Calculated properties

Crystal, Space group, System, Functional, Remark, Result
Al2Ga2N3As, "P3m1, No. 156", -1% uniaxial strain parallel to [11-20], PBE, -, average strain perpendicular to the loading direction 0.249 %
L10 NiCu, -, +3% uniaxial strain parallel to [100], PBEsol, -, strain energy per atom 5.084 meV per atom; σ_uniaxial (tensile > 0) 4.350 GPa
WS2, -, "sheet, -2% biaxial strain in its plane", HSE06, -, calculated minimum direct band gap 2.640 eV
NiPtCo, "Imm2, No. 44", +2% biaxial strain parallel to (001), PBEsol, -, electronic density of states near the Fermi level (within about 0.2 eV) 1.048 states/eV per atom; average Fermi velocity 3.002 10⁵ m/s; spin polarisation in the vicinity of the Fermi level -65.28 %; largest local spin magnetic moment μ_spin 1.898 Bohr magnetons
Zn2PtPd, "P4/mmm, No. 123", -, PBE, -, formation enthalpy -0.53 eV atom⁻¹
Ta2LuLaO8, "C2, No. 5", -, HSE06@PBE, -, calculated band gap Eg 5.86 eV
GeSi2C2Sn, "Cm, No. 8", +1% uniaxial strain parallel to [010], SCAN, -, electronic density of states near the Fermi level (within about 0.2 eV) 0.035 states/eV per atom
In2O2BrI, "P4mm, No. 99", -, PBE+D3, -, lowest Γ-point phonon frequency excluding acoustic modes (imaginary reported as negative) -72.85 cm⁻¹
ordered Mg0.75Zn0.25O, "Pm-3m, No. 221", -, rigid-ion Morse (force field), -, Voigt–Reuss–Hill shear modulus 103.5 GPa; Young's modulus E in the Hill approximation 258.7 GPa; energy difference ΔE with respect to the P3m1 phase -127.1 meV per atom; Hill-averaged Poisson ratio 0.251; polycrystalline longitudinal sound velocity 8.345 km s⁻¹; aggregate shear-wave velocity VS 4.815 km s⁻¹
GaIn2Te3, "P-3m1, No. 164", -, PET-OMAD-S (machine-learned potential), without LO-TO splitting, highest phonon wavenumber at q = 0 (without LO–TO splitting) 123 cm⁻¹
TaScSe2Te2, "P3m1, No. 156", +1% uniaxial strain parallel to [11-20], PBE+D3(BJ), -, lattice constant a 3.552 Å; lattice constant c 13.54 Å; density ρ 7.120 g/cm³; average nearest-neighbour interatomic distance 2.696 Å; shortest Sc–X distance (X in the first shell) 2.570 Å; longest Sc bond length in the first coordination shell 2.573 Å
NbS2, -, "sheet, +3% biaxial strain in its plane", PBEsol, -, average nearest-neighbour interatomic distance 2.486 Å; vertical distance between the top and bottom atoms 3.052 Å; shortest S–X distance (X in the first shell) 2.486 Å; longest S bond length in the first coordination shell 2.486 Å